First-principles data

cubic Ba₆SnO₈ (space group Fm3̄m); PBEsol; calculated smallest direct gap 1.557 eV
Rb2YBiS4 (space group P2/m); PBE0; calculated smallest direct gap 3.651 eV